{"formula": "Sc3In2GaN6", "sg": "P-3m1, No. 164", "xc": "TASK", "theoretical direct band gap [eV]": 3.308}
{"formula": "Be3Mg5S6Se2", "sg": "P3m1, No. 156", "xc": "M06-SX", "theoretical bandgap energy [eV]": 3.74}